Simulation summary

## CaHfS3 [Pnma], wavelength: 248
HSE06 with independent particles results
absorption coefficient at 248 nm on HSE06's bands: 84.09 per μm
electronic permittivity by independent particles on HSE06's bands: 6.84